- cubic Sc4O (Pm-3m), neutral scandium vacancy (12-fold site), 35-atom supercell, O-rich conditions: MACE-MPA-0 (machine-learned potential) defect formation energy -0.3 eV
- PVS4 (C2/m), sheet, 2 layers: HSE12s (remark: doubtful) electron affinity (EA) 5.4 eV
- orthorhombic CaLaGaSi (Amm2), neutral interstitial helium atom, supercell size: 28 atoms, reference: pure elements: PBEsol defect formation energy 0.9 eV
- VPd (P4/nmm), (100) surface, 13.8 Å film: PBEsol surface energy per unit area 2.4 J/m2